Calculated properties

According to RPBE at r²SCAN's lattice, a Mg dopant on a Hf site complexed with H in an interstitial position in ferroelectric orthorhombic HfO2 (charge state -1, C1 symmetry) has a length of the defect's H-O bond of 0.976 Å and a H···O distance from the defect H atom to the nearest acceptor it points toward of 2.094 Å.